Computed values

HSE06 hybrid DFT predicts that tetragonal ordered CdS0.5Se0.5 [I41/amd] (-0.75% equibiaxial strain in (001)) has a theoretical VBM–CBM gap of 0.62 eV.